Calculated properties

We ran MACE-MPA-0 (machine-learned potential) on Ru₂PtMn (Pmmm, No. 47) and found that its modulus of rigidity (Hill average) is 125.2 GPa, its polycrystalline Young's modulus (Hill) is 321.4 GPa, its frequency of the highest optical mode at Γ in the computed cell is 199.3 cm^-1, its polycrystalline Poisson's ratio ν (Hill average) is 0.284, its v_L (polycrystal) is 5.568 km s⁻¹ and its shear sound speed (polycrystalline) is 3.060 km s⁻¹. We ran DFT (LDA) on ordered TiAuAl₀.₅In₀.₅ (P4̄m2, No. 115) and found that its bulk modulus B is 136 GPa. We ran MACE-MPA-0 (machine-learned potential) on Pb₂ZrO₆ (P3̄m1, No. 164) and found that its c44 is 84.49 GPa, its polycrystalline Poisson's ratio ν (Hill average) is 0.269, its v_L (polycrystal) is 4.096 km s⁻¹, its shear sound speed (polycrystalline) is 2.304 km s⁻¹ and its elastic-constant Debye temperature T_D is 328.2 K. We ran WC on InTe₂ (C2/m, No. 12) and found that its mean atomic volume is 30.6 Å³/atom. We ran vdW-DF-cx on NO2 (P-1) (at 4.5 GPa) and found that its calculated band-gap energy is 2.26 eV. When Nb₃CoNi₂Si₃ (P3m1, No. 156) (biaxially strained by +0.5% in the (0001) plane) is calculated with PET-OMat-S (machine-learned potential), the E_strained − E_unstrained is 0.366 meV atom⁻¹ and the average in-plane stress (tensile positive) is 0.754 GPa. We ran DFT (PBEsol) on K₂BaMnV₂O₈ (P3̄m1, No. 164) (biaxially strained by +2% in the (112̄0) plane) and found that its magnetic moment per atom is 0.36 μB per atom. We ran SOGGA on Hg₃Zn₃Se₄Te₂ (P3m1, No. 156) (biaxially strained by +3% in the (0001) plane) and found that its mean atomic volume is 28.0 Å³/atom.